First-principles data

Ba6AgZn2 intermetallic [Immm, No. 71] by DFT (r2SCAN) -> Ba 5p orbital occupancy per atom 6.0, barium 5p band centre (filled states only, Fermi level at zero) -14.53 eV, Ag 4d orbital occupancy per atom 9.9, silver 4d band centre (filled states only, Fermi level at zero) -4.57 eV, Zn 3d orbital occupancy per atom 10, zinc 3d band centre (filled states only, Fermi level at zero) -7.29 eV